Computed values

When C$_{12}$H$_{28}$NiP$_{2}$Se$_{4}$ (P2$_{1}$/c, No. 14) (1.5 GPa) is calculated with rVV10, the m$_{e}$* is 2.18 mₑ.